YF3 (010) surface, reaction Y* + 3 F* + 3 Hacac(g) → Y vacancy + Y(acac)3(g) + 3 HF(g) at a top Y atom (originally bonded to 8 F), 1.66 nm² surface cell; r2SCAN+rVV10 (remark: this method missed its lab check on which materials etch); energy of the overall reaction per atom removed: 5.18 eV